Simulation summary

## BeMg4S3Te2 (R3m)
r2SCAN+D3(BJ) results
electron band mass: 0.28 mₑ